wurtzite aluminum nitride, boron replacing aluminum neighboring carbon replacing nitrogen, charge 0, spin 1/2, about C1 symmetry, nucleus: Al with 3 N at 1.87 to 1.91 Å and 1 C at 2.02 Å, 2.02 Å from the atom with the most spin by r2SCAN on HSE06 geometries (remark: the isotropic part lacks core polarization) -> ²⁷Al Fermi contact coupling A$_{iso}$ -0.43 MHz, axial part b of the aluminum-27 hyperfine interaction (A∥ = A$_{iso}$ + 2b) 6.09 MHz
theta-aluminum oxide (space group C2/m), oxygen monovacancy neighboring an oxygen monovacancy, charge -1, spin 1/2, on the O site with 3 Al at a mean 1.83 Å and the O site with 3 Al at a mean 1.79 Å, about C1 symmetry, nucleus: Al with 3 O at 1.80 to 1.91 Å, 2.97 Å from the atom with the most spin by r2SCAN on HSE06 geometries (remark: the isotropic part lacks core polarization) -> ²⁷Al Fermi contact coupling A$_{iso}$ 165 MHz, axial part b of the aluminum-27 hyperfine interaction (A∥ = A$_{iso}$ + 2b) 11.2 MHz
C (space group Fd-3m), Al on C's site next to interstitial C, charge -2, spin 1/2, about Cs symmetry, nucleus: Al with 5 C at 1.80 to 2.04 Å, part of the defect, 2.4 Å from the atom with the most spin by r2SCAN on HSE06 geometries (remark: the isotropic part lacks core polarization) -> ²⁷Al Fermi contact coupling A$_{iso}$ 5.17 MHz, axial part b of the aluminum-27 hyperfine interaction (A∥ = A$_{iso}$ + 2b) 1.09 MHz
rutile tin dioxide (space group P4$_2$/mnm), aluminum replacing tin neighboring nitrogen replacing oxygen, charge -1, spin 1/2, about C2v symmetry, nucleus: Al with 5 O at 1.92 to 1.97 Å and 1 N at 2.03 Å, part of the defect, 2.03 Å from the atom with the most spin by PBEsol on HSE06 geometries (remark: the isotropic part lacks core polarization) -> ²⁷Al Fermi contact coupling A$_{iso}$ -21.9 MHz, axial part b of the aluminum-27 hyperfine interaction (A∥ = A$_{iso}$ + 2b) 0.65 MHz